Calculated properties

[LC-ωPBE-D3(BJ)/SMD//B3LYP-D4] Si-N cleavage in SiH₃-NHSiH₃ (cluster model of H-rich nitride or polysilazane, etchant: HF₂⁻, solvent: water), 3 further explicit waters, etchant at 1 mol/L, associative path (remark: this method missed its lab check; ωB97M-V's Si-N barriers are far below those from measured etch rates): Gibbs free energy barrier at 25 °C (largest rise from the reactants or any preceding minimum) = 47.2 kJ mol⁻¹, common logarithm of the transition-state theory (TST) rate per bond per second in 1 molar etchant at 25 °C = 4.5
[DD-PBE0] interstitial N₂ in a-InGaZnO₄ (cooling rate 270 K/ps), at a site beside a void where it rests at charge 0 as an N2 molecule, with N bonded to In at 2.53 Å, and N bonded to no metal, Fermi level at the conduction band minimum, against N2 gas (remark: a learned potential made the glass; not checked against measurements; without dispersion; one site in one model): formation energy at charge 0 = 0.59 eV
[rev-vdW-DF2] cyclo[CCCH(O)CHCHCH]* + * → cyclo[CCCCH(O)CHCH]* + H* over Mo(321): C-H bond length in the transition state (breaking bond) = 1.55 Å, rigid-slab imaginary frequency at the first-order saddle point, given as a positive number = 1157 1/cm, Bader charge on the adsorbate in the transition state (net) = -2.60 e, ZPVE correction to the forward barrier height = -0.19 eV
[r²SCAN + SOC + Boltzmann transport with a constant mean free path] LuAgSn (P63mc), r2SCAN structure (remark: the same calculation in r2SCAN missed its lab check; the mean Hall coefficient's sign depends on the scattering that is assumed; so anisotropic that a polycrystal's value can lie far from the mean): ordinary RH (B ∥ a, B → 0, 295 K) = -19.9 ×10⁻¹⁰ m³/C, weak-field ordinary Hall constant at 295 K for a c-axis field (positive if hole-like) = 0.757 ×10⁻¹⁰ m³/C, direction-averaged ordinary low-field Hall coefficient RH at 295 K (negative for electrons) = -13.0 ×10⁻¹⁰ m³/C
[ωB97M-V//PBE0-D3(BJ)] gas-phase reaction AlMe2(NHEt) → AlMe2 + NHEt (remark: not checked against measurements): bond strength as the dissociation enthalpy at T = 298 K = 432.7 kJ mol⁻¹, ΔG (298 K, 1 bar) = 382 kJ mol⁻¹, ΔG (500 K, 1 bar) = 346 kJ mol⁻¹, ΔG (700 K, 1 bar) = 310 kJ mol⁻¹
[r²SCAN+rVV10] one Sc atom on a free-standing pristine WSe₂ monolayer with the trigonal prismatic 1H structure, at the transition state for passing through: energy penalty for distorting the sheet = 6.16 eV
[rev-vdW-DF2] Cl-transfer step from adsorbed AlHCl₂ to the Co(0001) surface, AlHCl₂* → AlHCl* + Cl* (remark: this method missed its lab check; the path may not begin at the reactant's pose; the top lies below the separated reactants or products): transition-state level on the energy profile, with the gas-phase reactant as zero = -1.83 eV
[LAK] HfCuGa (P6₃/mmc, #194), r2SCAN structure (remark: the lattice has imaginary phonons at 295 K in one or more functionals): ρλ along the a axis at constant λ = 11.3 ×10⁻¹⁶ Ω m², product of bulk resistivity and electron mean free path for current along c, with constant mean free path = 9.07 ×10⁻¹⁶ Ω m², resistivity times electron mean free path (same λ for all states, from the directional mean of the conductivity) = 10.5 ×10⁻¹⁶ Ω m²
[hybrid DFT (HSE06)] wurtzite AlN (P6₃mc, #186), arsenic dopant on a nitrogen site (AsN), in its lowest form at each charge (remark: the spin is unsure; not checked against measurements): charge-state +2 relaxation volume, Fermi level pinned to the valence band edge = 15.9 Å³, Ω_rel for q = +2 with EF at the conduction-band minimum = 29.9 Å³, rate of change of the formation energy with equibiaxial tensile strain in (001), charge +2, Fermi level at the top of the valence band = -185 meV/%, lowest slope of formation energy vs. tensile strain among defect orientations, uniaxial stress along [100], charge +2, Fermi level at the valence band maximum = -90 meV/%, upper limit over orientations of the formation energy vs. tensile strain slope, uniaxial stress along [100], charge +2, Fermi energy at the valence band edge = -18 meV/%
[r²SCAN+rVV10//rev-vdW-DF2] Ta(NH₂)(HF)F₄(ads) on nitrogen-terminated ε-TaN(101̄1) (remark: the same calculation in rev-vdW-DF2 missed its lab check; some starts fell apart, so it may be short-lived): formation energy taking Ta(s), HF(g), NH₃(g) and H₂(g) as the reference states = -9.71 eV
[DFT (r2SCAN)] MnP-type NiSi(010)/7 H atoms per nm²/MnP-type NiSi(010) junction, listed from the bottom up, close-packed rows parallel (remark: this method missed its lab check; an idealized interface; the parted faces rebuild; a lower structure may exist): work of separation at the weakest cut = 2.75 J/m^2
[RPBE//rev-vdW-DF2] the reaction CHC* → CH* + C* on Si-terminated Mo3Si(110) (remark: not checked against measurements): ΔEr (each adsorbed species calculated separately) = 0.84 eV
[r²SCAN+rVV10] clean Ru(0001) surface, Ti atom (in Cl2Ti; bonded to 2 Cl, and to 4 Ru of the surface) of the adsorbed product of the step TiCl3* → TiCl2* + Cl* (earlier: TiCl4 dissociates at its bond to Cl), coverage 0.99 per nm² (remark: the product may have lower forms): shortest Ti–Cl bond length = 2.33 Å, largest bonded Ti–Cl distance = 2.34 Å, distance from Ti to the nearest surface Ru atom = 2.36 Å, d_max(Ti–Ru_surf) = 3.00 Å, z − z(top heavy atom of the adsorbate-free surface) = 1.9 Å
[r²SCAN with semicore states] amorphous Ga2O3, O atom (bonded to 3 Ga at 1.84 to 1.90 Å), defect-free, quenched sample 3 (remark: such values missed their lab check; a learned potential made the glass): ¹⁷O quadrupolar coupling constant C_Q = 5.31 MHz
[r²SCAN+rVV10] polar orthorhombic (Pca21) HfO₂ with Ti on 6.25% of the cation sites, (111) film at -1% biaxial strain, one quasi-random Hf30Ti2O64 cell, single domain, axis 1 the long one and 3 along the polarization as counted from fluorite (remark: not checked against measurements): elastic stiffness C11 = 424 GPa, elastic stiffness C22 = 421 GPa, elastic stiffness C33 = 406 GPa, elastic stiffness C23 = 136 GPa, elastic stiffness C13 = 124 GPa, elastic stiffness C12 = 166 GPa
[DFT-PBEsol] Al₃Ni in amorphous form, melt-quenched (remark: not fully relaxed; a learned potential made the glass): mass per unit volume = 3.95 g/cm3, volume change from the Pnma crystal with as many atoms (uncertain by 0.5 points or more) = 2.0 %
[DD-PBE0 on HSE06 geometries] Si-I, selenium–vacancy defect pair (SeSi–VSi), charge +1, spin 1/2, about Cs symmetry, nucleus: Si with 4 Si at 2.35 to 2.36 Å, 3.83 Å from the atom with the most spin, mean of 2 alike (remark: the isotropic part lacks core polarization): isotropic part of the ²⁹Si hyperfine tensor = -25.5 MHz, axial component b of the ²⁹Si hyperfine tensor (A∥ = a + 2b) = -4.83 MHz
[HSE06-D3(BJ)//r²SCAN+rVV10] methylated amorphous SiO2 (a model of SiOCH), with 2.8 Si-CH3 and 1.4 OH per nm², reaction toluidine → C7H8N* + H* (by N-H scission, opening one of the surface's Si-O bonds; toluidine = p-toluidine), 1.45 nm² cell (remark: r2SCAN+rVV10 missed its lab check on barriers; one patch of a glass that a learned potential made; the slab may have a lower form): surface reaction barrier starting from the adsorbed state = 1.90 eV, ETS relative to the separated reactants = 0.74 eV
[PBE0-D3(BJ)//ωB97X-D3(BJ)] gas-phase abstraction Mo(PhEt)2 + H → Mo(cyclo[C(CHCH3)CHCHCHCHCH])(PhEt) + H2, PhEt: ethylbenzene (remark: the same calculation in ωB97M-V missed its lab check on transition metals' reaction enthalpies): H(products) − H(reactants) at 298 K = -62.9 kJ mol⁻¹
[optB88-vdW on rev-vdW-DF2 geometries] bare Ta(110) surface, ordered monolayer of the carboxylic acid C9H18O2 (R-COOH → RCOO* + ½ H2, R = octyl), 4.35 molecules per nm², 1 per cell (remark: not checked against measurements; a carboxylate has bent over, and binds through its carbon too): grafting energy per molecule from the vapour onto the ungrafted surface (favourable when negative) = -4.18 eV
[r²SCAN-D4//PBE0-D3(BJ)] the gas-phase reaction AlHBr2 → AlBr2 + H (remark: not checked against measurements): bond strength as the dissociation enthalpy at T = 298 K = 327.0 kJ mol⁻¹
[a mean-field microkinetic model on rev-vdW-DF2 (worse than guessing on published processes)] AB-type thermal ALD process (A = W((CH₃)₃CN)2(N(CH₃)₂)2, B = SiH₃CH₃) for WSi₂ on Si-terminated tetragonal WSi₂(112), doses: 10 Pa for 2 s then 100 Pa for 10 s, with 5 s purges (remark: this model missed its lab check; growth from the precursor alone may be false; the model has no sink for the precursor's carbon, so any that stays limits growth; saturation is unsure, as dense layers rebuild the surface; no growth of WSi2, with solid Si3N4 favoured; that may be false, as this functional puts deposition too far uphill): net growth per cycle (GPC) of Si at 100 °C = 0.00 atoms/nm², net growth per cycle (GPC) of W at 100 °C = 0.00 atoms/nm², net growth per cycle (GPC) of Si at 200 °C = 0.00 atoms/nm², net growth per cycle (GPC) of W at 200 °C = 0.00 atoms/nm²
[r²SCAN+rVV10] polar orthorhombic (Pca21) Hf0.5Zr0.5O2 with Y on 6.25% of the cation sites and compensating vacancies on 1.56% of the O sites, clamped to the polar phase's (111) plane at -1% biaxial strain, in its own lowest orientation, one quasi-random Hf15Zr15Y2O63 cell: V/N_cation = 33.51 Å³, average biaxial film stress σf (compressive negative) = -3.6 GPa
[transition-state theory on rev-vdW-DF2//r²SCAN+rVV10] clean GaAs(111)B(2×2) slab, reaction In(CH3)3(g) → In(CH3)2* + CH3* (dissociative adsorption) at two atoms of one trimer (bare As and bare As), 1.66 nm² cell (remark: r2SCAN+rVV10 missed its lab check on barriers): log10(rate/s⁻¹) per free site from the gas at 1 Torr, 400 °C = -5.2, log10(rate/s⁻¹) per free site from the gas at 1 Torr, 550 °C = -4.1, log10(rate/s⁻¹) per free site from the gas at 1 Torr, 700 °C = -3.3, log k (base 10, s⁻¹) referenced to the adsorbed state, T = 400 °C = 3.6, log k (base 10, s⁻¹) referenced to the adsorbed state, T = 550 °C = 5.2, log k (base 10, s⁻¹) referenced to the adsorbed state, T = 700 °C = 6.3